First-principles data

| formula | space group | case | theory | result |
|---|---|---|---|---|
| cubic MgCr2S4 | Fd-3m | - | HSE06 | net magnetic moment μ 0.86 Bohr magnetons per atom |
| tetragonal Ti4AlGe6Si | I-4m2 | - | r2SCAN | cell volume per atom 15.7 Å^3/atom |
| AgCuZnGeTe4 | I-4 | - | r2SCAN+rVV10 | bulk modulus 53 GPa |
| triclinic Lu4Hf3O12 | P-1 | (10-4) surface | r2SCAN | specific surface energy 1.12 J m⁻² |
| triclinic Gd3CuO6 | P-1 | - | r2SCAN+U+rVV10 | maximum magnetic moment on an individual atom 6.85 Bohr magnetons; magnetic polarization J 0.00 T |
| orthorhombic CaInSb | Cmcm | - | HSE06 with spin-orbit coupling | calculated band gap Eg 0.00 eV |
| monoclinic Ba3MoO6 | P21/c | - | r2SCAN | cell volume per atom 16.9 Å^3/atom |
| CdZnSi2As4 | I-4 | - | r2SCAN+rVV10 | formation energy from the elements -0.22 eV/atom |